Calculated properties

According to PBEsol, Mg3Ir2PdIn3 (space group P-62m) has a lowest zone-centre optic mode frequency (negative when imaginary) of 67.89 cm⁻¹.

According to r2SCAN, the (10-10) surface of Zr2Co3Al (space group P63/mmc) (4.4 Å slab) has a net magnetization of 0.5 Bohr magnetons per atom.

According to PET-MAD-S 1.6 (machine-learned potential), CaLa4Te5 (space group I4/mmm) has a Voigt–Reuss–Hill shear modulus of 21.92 GPa, a Young's modulus (Voigt–Reuss–Hill average) of 57.81 GPa, a single-crystal elastic constant C11 of 87.83 GPa, a single-crystal elastic constant C12 of 64.71 GPa, a single-crystal elastic constant C13 of 16.33 GPa and a single-crystal elastic constant C33 of 109.7 GPa.

At the TASK level, the (100) surface of Ga2Al3N5 (space group C2/m) (9.8 Å film) shows an E_vac − E_VBM of 4.5 eV.

At the PBEsol level, Mn3Cr2Fe3Co3Si5 (space group R3m) (remark: doubtful) shows a calculated VBM–CBM gap of 0.0 eV.

According to MS-PBEl, the (100) surface of RbNa2SbO4 (space group I-42m) (8.9 Å slab) has an electron affinity of 3.1 eV.

At the rev-vdW-DF2 level, the (100) surface of SrCuGaN (space group P4/nmm) (11.2 Å slab) (remark: doubtful: it includes the strain energy of another functional's geometry) shows a surface energy σ of 1.1 J m⁻².

At the PET-MAD-S 1.6 (machine-learned potential) level, Pt substituting for Ru in RuO2 (space group Pa-3) (1 in 8) shows a ΔE_sub of 1.7 eV.

At the PET-OMat-S (machine-learned potential) level, the (100) surface of CaLa2ThN4 (space group I4/mmm) (7.7 Å film) shows a surface energy σ of 0.7 J m⁻².

According to rMS-RPBEl, an Ag_Pd center (next to 4 Al and 8 Pd) in TaPd6Al (space group P4/mmm) (sublattice concentration 1/24) has a DOS within ~0.4 eV of E_F of 0.333 states/eV per atom.

At the rVV10 level, a sheet of PdSnSe4 (space group P2/m) (1 layer) shows an electron affinity of 5.3 eV.

According to MS-B86bl, Na2MgIrO4 (space group P2/m) has a DOS within ~0.4 eV of E_F of 0.375 states/eV per atom, a spin polarisation near the Fermi level of -46.77 % and a largest single-site spin moment (m_max) of 0.607 Bohr magnetons.